First-principles data

r2SCAN+rVV10 predicts that Ra3PbS4 in No. 47 has an effective electron mass in the b direction of 0.11 mₑ, an electron mass parallel to the a-axis of 2.1 mₑ and an effective electron mass in the c direction of 27 mₑ. r2SCAN gives KNaNbOF5 in No. 129 an electron effective mass in the ab plane of 11 mₑ. r2SCAN predicts that Li3Ho3ZrS8 in R-3m has an electron effective mass in the ab plane of 0.56 mₑ and an effective electron mass in the c direction of 1.1 mₑ. r2SCAN gives SrCuScS3 in No. 63 an electron mass parallel to the a-axis of 0.47 mₑ, an effective electron mass in the b direction of 1.2 mₑ and an effective electron mass in the c direction of 1.4 mₑ. r2SCAN+rVV10 gives C6H4IN3 in No. 14 an electron effective mass in a direction tilted 16 degrees from the a axis of 1.8 mₑ, an effective electron mass in the b direction of 2.0 mₑ and an effective mass of electrons at an angle of 16° to the normal of the ab plane of 3.9 mₑ. r2SCAN predicts that layered perovskite K2MgF4 has an electron effective mass in the ab plane of 0.56 mₑ and an effective electron mass in the c direction of 0.62 mₑ. r2SCAN+rVV10 predicts that Na3I2Br in I4/mmm has an electron effective mass in the ab plane of 0.31 mₑ and an effective electron mass in the c direction of 0.30 mₑ. r2SCAN+rVV10 gives C19H13BrO in No. 2 a conduction-band effective mass at 8° from [1−10] of 8.4 mₑ and a conduction-band effective mass at 21° from [110] of 16 mₑ. r2SCAN predicts that Y3(SeO3)4F in No. 173 has an electron effective mass in the ab plane of 10 mₑ and an effective electron mass in the c direction of 8.0 mₑ. r2SCAN+U predicts that Li2USnCl8 in P-1 has an electron effective mass along a direction 4° from [001] of 14 mₑ. r2SCAN predicts that KGaTi2O6 in C2/c has an electron effective mass along a direction 7° from [001] of 2.8 mₑ, an effective electron mass at 7° to the a* axis of 10 mₑ and an effective electron mass in the b direction of 46 mₑ. r2SCAN gives Pb5V3O12Cl in P63/m an electron effective mass in the ab plane of 5.3 mₑ and an effective electron mass in the c direction of 2.6 mₑ. r2SCAN gives Sr3Ge2O7 in No. 139 an electron effective mass in the ab plane of 0.32 mₑ and an effective electron mass in the c direction of 0.70 mₑ. r2SCAN+U gives axinite-(Fe) (Ca2FeAl2HSi4BO16) an electron effective mass in a direction tilted 4 degrees from the a axis of 12 mₑ and an effective mass of electrons at an angle of 4° to the normal of the ab plane of 47 mₑ. r2SCAN predicts that Bi2ZnS4 in No. 12 has an effective electron mass in the b direction of 0.22 mₑ, an effective electron mass in the c direction of 0.32 mₑ and an electron effective mass m* parallel to the reciprocal axis a* of 1.5 mₑ. r2SCAN+rVV10 predicts that KEuPSe4 in No. 11 has an effective electron mass in the b direction of 0.72 mₑ, a conduction-band effective mass at 11° from [10−1] of 1.2 mₑ and a conduction-band effective mass at 5° from [101] of 2.1 mₑ.